DFT results

B on C's site next to a vacancy of C in C (Fd-3m) (charge +1) was studied in r²SCAN (remark: such values missed their lab check), where its C 1s binding-energy shift from the defect-free crystal in the initial-state approximation (average of 3 atoms 1.9 Å from the defect center) equals -0.39 eV, its initial-state C 1s core-level binding energy shift relative to the pristine crystal, averaged over 2 atoms at 2.1 Å from the defect center (lower value of 2 inequivalent site types at that distance) equals 1.33 eV, its initial-state chemical shift of the carbon 1s binding energy, referenced to the perfect lattice, for the atom with the higher value of 2 distinct kinds lying 2.1 Å from the centre of the defect equals 1.52 eV, its C 1s binding-energy shift from the defect-free crystal in the initial-state approximation (average of 4 atoms 2.6 Å from the defect center) equals 0.86 eV, its C 1s binding-energy shift from the defect-free crystal in the initial-state approximation (average of 3 atoms 3.1 Å from the defect center) equals 0.52 eV and its C 1s binding-energy shift from the defect-free crystal in the initial-state approximation (average of 3 atoms 3.2 Å from the defect center) equals 0.92 eV.
A nitrogen interstitial defect in 4H-silicon carbide (4H polytype, charge state -1) was studied in r²SCAN (remark: such values missed their lab check), where its C 1s binding energy shift relative to defect-free bulk in the initial-state approximation (single atom 1.4 Å from the defect centre) equals -0.39 eV, its C 1s binding energy shift relative to defect-free bulk in the initial-state approximation (single atom 2.3 Å from the defect centre) equals -1.11 eV, its C 1s binding energy shift relative to defect-free bulk in the initial-state approximation (single atom 2.6 Å from the defect centre) equals -0.71 eV, its C 1s binding energy shift relative to defect-free bulk in the initial-state approximation (single atom 2.7 Å from the defect centre) equals -0.61 eV, its C 1s binding-energy shift from the defect-free crystal in the initial-state approximation (average of 2 atoms 2.9 Å from the defect center) equals -0.42 eV and its C 1s binding energy shift relative to defect-free bulk in the initial-state approximation (single atom 3.2 Å from the defect centre) equals -0.24 eV.